Computed values

Crystal & Symmetry & Functional & Bulk modulus [GPa] \\
\hline
Ba2CuAsO & P21/m & HSE06 hybrid DFT & 52 \\
Sr4SiGe3F4 & Pm & PET-MAD-S 1.6+D3(BJ) (machine-learned potential) & 63 \\